First-principles data

With PET-OMat-S (machine-learned potential), we obtain for cubic PbCsBr₃ ((111) biaxial strain, ε = -1.5%) a strain energy per atom of 1.193 meV per atom and a mean in-plane stress (negative in compression) of -0.287 GPa.
With PET-OMAD-S (machine-learned potential), we obtain for Ti₂ZrBa₃O₉ in Pmm2, No. 25 (-1% strain applied along the [001] axis) a strain energy per atom of 0.650 meV per atom and a uniaxial stress (tension positive) of -1.579 GPa.
Calculations on C2Si3 in C2/m with GGA-PBEsol yield a mean bond length between the C site and its 4 nearest neighbours of 1.904 Å.
With PW91, we obtain for Hg4Zn4S7Se in P3m1 (-1.5% uniaxial strain along [0001]) (remark: doubtful: it includes the strain energy of another functional's geometry) a strain energy per atom of 1.306 meV per atom.